Simulation summary

Calculations on LaCuNb2O7Cl (P4/mmm) with HSE06 yield a net magnetic moment μ of 0.1 μB per atom.
Calculations on TbOF (Cmme) (constrained to the ErOF lattice) with r²SCAN yield a net magnetic moment μ of 0.0 μB per atom.
Calculations on PuSi3 (Pm-3m) with HSE06 (remark: not the ground state) yield a net magnetic moment μ of 1.2 μB per atom.
With PBEsol+SOC, we obtain for Ba3Fe2PbO9 (P-3m1) (remark: not the ground state) a net magnetic moment μ of 0.5 μB per atom.